Simulation summary

Compound	Space group	Theory	Calculated E_gap [eV]
BeZnTe2	P3m1	HSE06	2.58